{"formula": "OsBr4(011) surface", "sg": "Pbca, no. 61", "case": "terminated by Br over Br, OsBr3 and OsBr3, from the bulk band edges", "xc": "r2SCAN+rVV10", "VBM depth below vacuum [eV]": 6.14}
{"formula": "PbSnTe2", "sg": "R3m", "case": "(01-18) surface, ending in Pb over Te, from the bulk band edges", "xc": "r2SCAN+rVV10", "VBM depth below vacuum [eV]": 4.04}
{"formula": "CdIn2SiAs4", "sg": "I-42m", "case": "(001) surface, ending in half a plane of In over 2 As, from the bulk band edges", "xc": "HSE06", "VBM depth below vacuum [eV]": 4.93}
{"formula": "KCrF3(021) surface", "sg": "C2/m, no. 12", "case": "terminated by 2 F over F, from the bulk band edges", "xc": "HSE06", "VBM depth below vacuum [eV]": 5.11}
{"formula": "CuP10(-111) surface", "sg": "P-1, no. 2", "case": "terminated by P over 2 Cu, from the bulk band edges", "xc": "HSE06", "VBM depth below vacuum [eV]": 5.29}
{"formula": "Cu2CdSiS4", "sg": "Pmn21", "case": "(110) surface, ending in CdS over CuS, from the bulk band edges", "xc": "HSE06", "VBM depth below vacuum [eV]": 5.64}
{"formula": "SrCuO2(O2)", "sg": "P-1, no. 2", "case": "(001) slab, terminated by O over O and SrO, from the bulk band edges", "xc": "r2SCAN", "VBM depth below vacuum [eV]": 5.20}
{"formula": "CuGaTeS", "sg": "Cc", "case": "(010) surface, ending in Cu over TeS, from the bulk band edges", "xc": "r2SCAN", "VBM depth below vacuum [eV]": 5.05}